Calculated properties

Calculations on V2MgCuO6 [P-1] with r2SCAN+U yield a mass per unit volume of 4.77 g/cm3 and an energy relative to competing phases of 43 meV/atom. With DFT-r2SCAN, we obtain for YTiN [Cmm2] a volume per atom of 16 Å^3/atom. Calculations on Pd3Cu2Te4 [P-3m1] with r2SCAN+rVV10 yield a ΔEf of -0.3 eV/atom. With r2SCAN+rVV10, we obtain for BaLi4Te3 [P4/mmm] a computed lowest direct bandgap of 1.76 eV. Calculations on ThSr2S4 [I-42d] with r2SCAN+rVV10 yield a computed band gap Eg of 2.5 eV. With DFT-r2SCAN, we obtain for Ru2Ni2Ac2PbSrO12 [P-1] a ΔEf of -2.1 eV/atom. Calculations on ZnPd11Ni4Se2 [P4/mmm] with DFT-r2SCAN yield a mass per unit volume of 10.13 g/cm3, an energy relative to competing phases of 53 meV/atom and a cohesion energy of 4.04 eV/atom. Calculations on the Co6LaCa5N6 (130) surface [C222] with DFT-r2SCAN yield a surface energy of 1.5 J m⁻².